Simulation summary

When rhombohedral Ba₄MgS₅ (R3̄m, No. 166) is calculated with HSE06, the electron effective mass m* is 0.46 mₑ.
We ran r2SCAN on monoclinic Sc₂TiSnO₇ (Cm, No. 8) (remark: doubtful) and found that its electron effective mass m* is 2.11 mₑ.